First-principles data

B2PSb (P-4m2, #115) | PBEsol | volume: 14.4 Å³/atom
Ga3ScO6 (Cm, #8), V_Ga^{0} (site 2 of 3), 30-atom cell, from the pure elements | MACE-MPA-0 (machine-learned potential) | defect formation energy: 8.09 eV